We ran r²SCAN+rVV10 on (dimethylamino)trimethylsilane adsorbed on Si(100)(2×1) saturated with one NH2/H pair per dimer (all NH2 on one side of the row) (1.18 nm² periodic slab model) and found that its change in the cell's dipole moment on adsorption (positive if its positive end points outward) is 0.13 e Å, its ZPVE contribution to the adsorption energy is 0.03 eV and its entropy change on adsorption (harmonic approximation, 250 °C, 1 bar) is -175 J/(mol K).
When an In atom (bonded to 4 O; to 5 O without the defect; 2.97 Å from the defect) at interstitial H (charge +1; as a hydroxyl; nearest metals Zn at 2.2 Å, Zn at 2.4 Å, Zn at 2.7 Å, In at 2.7 Å and In at 2.9 Å) in amorphous InGaZnO4 is calculated with LAK on r²SCAN geometries (remark: such values missed their lab check, which had only other elements; a learned potential made the glass; the sign means little, as η is near 1), the ¹¹⁵In NMR quadrupolar coupling parameter C_Q is -49 MHz.
We ran GGA-PBEsol on one adsorbed Rh atom at a B-type step (triangular microfacet) of Rh(111) with an alternating Rh–Ag step edge (remark: the same calculation in r2SCAN+rVV10 missed its lab check on metal adatoms; the added element's arrangement is assumed; one such structure, met by chance) and found that its ΔE_ads relative to the free atom, after incorporation into or rearrangement of the surface is -6.719 eV.
When a C atom (in a molecule with no bond to the surface; bonded to 3 H and C; one of 6 alike) of intact adsorbed 2,2,6,6-tetramethyl-3,5-heptanedione (enol) on α-cristobalite SiO2(101) with 4.9 Q³ silanols/nm² (adsorbed at a surface density of 0.61 × 10¹⁴ per cm²) is calculated with r²SCAN on r²SCAN+rVV10 geometries, the atoms-in-molecules (AIM) charge on C in the ground state is -0.05 e, the final-state partial charge on C from Bader analysis, including the charge of the core hole is -1.11 e, the increase in the adsorbate's Bader electron population with the core hole (an overestimate of the charge transfer) is 0.05 and the initial-state ΔBE(C 1s) range across like atoms (max − min) is 0.41 eV.
We ran r²SCAN molecular dynamics on a primary knock-on germanium atom in SiGe (F-43m) (T = 0 K, 144 atoms, CN = 4 (Si), initial velocity along [-0.2 -1 -0.57], 29° off the PKA→bonded neighbor vector, impact parameter b = 1.2 Å to Si 2.1 Å ahead) and found that its max. KE of any other atom (E_PKA = 6.91 eV) is 2.0 eV, its max. KE of any other atom (E_PKA = 8.29 eV) is 2.5 eV, its max. KE of any other atom (E_PKA = 9.95 eV) is 3.0 eV, its max. KE of any other atom (E_PKA = 11.9 eV) is 3.6 eV, its max. KE of any other atom (E_PKA = 14.3 eV) is 4.3 eV and its max. KE of any other atom (E_PKA = 17.2 eV) is 5.1 eV.
We ran harmonic transition-state theory on optB88-vdW//rev-vdW-DF2 on the reaction MoO(C6H6)* → MoO* + C6H6* on Mo(321) (remark: the same calculation in rev-vdW-DF2 missed its lab check on barriers; no saddle was found on the path) and found that its log10 of the forward rate coefficient in s⁻¹ at 200 °C is 9.6, its log10 of the forward rate coefficient in s⁻¹ at 300 °C is 10.4, its log10 of the forward rate coefficient in s⁻¹ at 400 °C is 11.0 and its lg(k_rev/s⁻¹) at 300 °C, site-normalised, unit coverages is 11.6.
We ran r²SCAN+rVV10 on CH3F precursor or reactant on an unpassivated cubic TaN (100) surface, distorted (coverage 0.65 per nm², reacted: split into CH3 (on Ta) and F (on Ta), 1 C-F bond opened) (remark: this method missed its lab check; the thin slab distorts; the surface is metastable, as it has a lower form; other products may be lower) and found that its reaction energy for chemisorption from the gas, with reaction at the surface (negative = exothermic) is -3.75 eV.
We ran HSE06 on r²SCAN+rVV10 geometries on non-polar orthorhombic ZrO2 (space group Pbcn) co-doped with 12.5 cat.% Sc and 12.5 cat.% Ta (zero stress, one Zr24Sc4Ta4O64 special quasirandom structure (SQS)) (remark: not checked against measurements) and found that its calculated energy band gap (counting any defect levels) is 5.7 eV.
When the gas-phase ion-pair formation e⁻ + AlMe2(NH3) → AlMe(NH3)⁺ + CH3⁻ + e⁻ is calculated with B2GP-PLYP-D3(BJ)//ωB97X-D3(BJ) (remark: not checked against measurements), the thermodynamic threshold (T = 0 K) is 8.49 eV.
When the gas-phase dissociation HfCp(NMe2)3⁺ → Hf(NMe2)3⁺ + Cp is calculated with ωB97M-V//ωB97X-D3(BJ) (remark: not checked against measurements), the dissociation energy at 0 K is 2.93 eV.
We ran RPBE//r²SCAN+rVV10 on the reaction HBr(g) → Br(surface) + 1/2 H2(g) on Br-adsorbed Cu(111) (θ = 18.2 Br/nm², initially adsorbate-free surface) (in-plane supercell area: 0.66 nm2) (remark: r2SCAN+rVV10 missed its lab check; a rebuilt layer, which a real surface needn't reach) and found that its average reaction energy from zero to this coverage is -0.03 eV.
When an O atom (bonded to 1 In and 3 Zn; 3.15 Å from the defect) at an O vacancy holding one H (charge +1; as H on metal; the missing O was bonded to 1 In and 3 Zn; nearest metals Zn at 1.9 Å, Zn at 1.9 Å, Zn at 2.5 Å, In at 2.7 Å and In at 3.3 Å) in amorphous In-Zn oxide (In:Zn = 1:3) is calculated with LAK on r²SCAN geometries (remark: such values missed their lab check; a learned potential made the glass; the structure isn't a minimum in HSE06), the ¹⁷O quadrupole coupling constant (C_Q) is -2.82 MHz.
When the reaction Zn(C2H5)(acac)* → Zn(acac)* + C2H5* on Ni(111) (acac: acetylacetonate) is calculated with harmonic transition-state theory on RPBE//rev-vdW-DF2 (remark: no saddle, as the path falls straight to the products; the reactant is unbound in this method, so this means little), the log10 of the forward rate coefficient in s⁻¹ at 200 °C is 7.0, the log10 of the forward rate coefficient in s⁻¹ at 300 °C is 7.8 and the log10 of the forward rate coefficient in s⁻¹ at 400 °C is 8.5.
We ran r²SCAN on vacancy-compensated Mg-doped Hf0.5Zr0.5O2 (monoclinic, P21/c) with 3.12% Mg on cation sites and 1.56% vacancies on O sites (zero stress, one Zr16Hf15MgO63 special quasirandom structure (SQS)) (remark: not checked against measurements) and found that its shortest axis of the pseudocubic unit cell is 5.139 Å, its length of the middle pseudocubic axis is 5.194 Å and its longest pseudocubic axis is 5.311 Å.
We ran HSE on Mn_Mo with an adjacent Se vacancy in freestanding single-layer 2H-MoSe2 (remark: such sites, shapes and spins missed their lab check) and found that its shortest Mn–Se bond length, charge state -2 is 2.45 Å and its Bader charge on Mn (q = -2) is 1.02 e.
When In(acac)3/hydroxylated α-Al2O3(0001), bridging OH density 15.3 nm⁻² (molecularly adsorbed at 0.73 per nm²) is calculated with ωB97M-V//r²SCAN+rVV10 (remark: not checked against measurements), the adsorption energy (negative if bound) is -2.07 eV.